triclinic Pd5Se2 [P-1], substitutional I impurity at the Se site (I_Se), on 1 of 8 sublattice sites by DFT-r2SCAN → substitution energy 1.13 eV
ScAgZrSe4 [Imma], Te substituting for Se (next to 1 Ag, 2 Sc and 1 Zr), 1 in 32 by DFT-PBEsol → substitution energy 0.81 eV
orthorhombic Cr2Se2ClI [Pmm2], 2D sheet, 1 monolayer by DFT (LDA) (remark: doubtful) → ionization potential 6.24 eV
SrPd2Si2, slab model of the (100) surface, ~8 Å thick, outermost Pd replaced by Pt by DFT-PBEsol → mean distance to the nearest neighbour 2.539 Å, height between the outermost atoms 6.841 Å, distance from a replaced site to the nearest atom of the rest of the film 2.361 Å
orthorhombic Ti2WCuAl8 [Amm2], substitutional Ga impurity at the Al site (Ga_Al) (next to 8 Al, 1 Cu, 2 Ti and 1 W), on 1 of 24 sublattice sites by DFT-PBEsol → density of states within about 0.4 eV of the Fermi level 0.444 states/eV per atom
(11-20) trigonal BaGaSnH surface [P3m1], 6.8 Å thick film by HISS+SOC (remark: doubtful: the cells may differ in a second way, such as a distortion that only some of them made, so their differences needn't come from the stated change) → calculated band gap 0.27 eV
orthorhombic Sr4CdInSn2 [Pmm2] by DFT-r2SCAN → calculated band gap 0.00 eV
monoclinic Ti4Ni4Ge3Si [Pm], substitutional Zn impurity at the Ni site (Zn_Ni) (site 1 of 4), on 1 of 8 sublattice sites by r2SCAN+rVV10 → density of states within about 0.4 eV of the Fermi level 0.543 states/eV per atom
(010) orthorhombic TiCoAs surface [Pnma], 7.3 Å thick film by r2SCAN+rVV10 → density of states within about 0.2 eV of the Fermi level 0.837 states/eV per atom
MgHfNiZn [F-43m], (110) surface, 8.9 Å film by r2SCAN+rVV10 → work function 4.15 eV
Ba2Mg6Ga3 [P31m], neutral Mg-on-Ba antisite, 33-atom cell, from the pure elements by DFT-r2SCAN (remark: doubtful: it includes the strain energy of another functional's geometry) → defect formation energy 1.77 eV
HfLi4Hg [C2/m] by BEEF-vdW (remark: doubtful: it relaxed to a cell whose proportions differ from the given one's by over 8%) → density of states within about 0.4 eV of the Fermi level 0.634 states/eV per atom
monoclinic Pt8Zn4Si3Ge [Cm] by MACE-MPA-0 (machine-learned potential) → energy of formation -0.58 eV per atom
orthorhombic B5N4P [Imm2], substitutional Si impurity at the N site (Si_N) (site 2 of 2), on 1 of 20 sublattice sites by DFT-PBEsol → density of states within about 0.4 eV of the Fermi level 0.049 states/eV per atom
W2Mo2Co [Cm], (010) surface, 6.3 Å film by DFT-r2SCAN → density of states within about 0.2 eV of the Fermi level 0.784 states/eV per atom, spin polarisation near the Fermi level 7.37 %, largest spin moment on one atom 1.788 μB
YScAg4 [Cmmm], (100) surface, 7.6 Å film by DFT-r2SCAN → work function 3.77 eV